Computed values

Calculations on an O atom (bonded to 2 In and 1 Ga; to 3 In and 1 Ga without the defect; 2.07 Å from the defect) at an O vacancy (charge +2; the missing O was bonded to 2 In and 2 Ga; nearest metals Ga at 2.3 Å, In at 2.4 Å, Ga at 2.4 Å, In at 2.4 Å and Ga at 3.3 Å) in amorphous InGaO_x (In/Ga = 1/2) with DFT (r2SCAN) (remark: not checked against measurements; a learned potential made the glass; without the cell's charged background, about 0.2 eV higher per unit of positive charge; with the core hole its sign may differ) yield an initial-state O 1s core-level binding energy shift relative to the O average in the defect-free film of 0.09 eV and an initial-state contribution to the O 1s binding energy shift, referenced to the same atom with no defect present of 0.23 eV. With DFT (r2SCAN), we obtain for an O atom (bonded to 2 Ga and 2 Zn; 3.66 Å from the defect) at an O vacancy (charge +2; the missing O was bonded to 2 Ga and 1 Zn; nearest metals Zn at 2.2 Å, Ga at 2.4 Å, Ga at 2.9 Å, Zn at 3.3 Å and Ga at 3.3 Å) in amorphous GaZnO_x (Ga/Zn = 5/1) (remark: not checked against measurements; a learned potential made the glass; includes a lasting rearrangement of the glass; without the cell's charged background, about 0.2 eV higher per unit of positive charge; with the core hole its sign may differ) an initial-state O 1s core-level binding energy shift relative to the O average in the defect-free film of 0.41 eV and an initial-state contribution to the O 1s binding energy shift, referenced to the same atom with no defect present of 0.61 eV.